Calculated properties

Calculations on In1 N8 Sc5 Y2 (#65) (+0.75% shear strain between [010] and [001]) with DFT-LDA yield an E(ε) − E(0) of 0.301 meV/atom and a stress in shear of 1.079 GPa.
With GGA-PBEsol, we obtain for a nanosheet of Nb1 S1 Te3 W1 an average DOS within approximately ±0.2 eV of the Fermi level of 0.877 states/eV per atom.
With r²SCAN+D3(BJ), we obtain for Al1 As2 Cl2 Nb1 (#10) (at 8 GPa) a computed E$_{gap}$ of 0.00 eV.
Calculations on SnPbSSe (R3m) with rSCAN (remark: doubtful: the gap is so narrow that the bands may be inverted) yield a m$_{h}$* (harmonic average over directions) of 0.120 m0.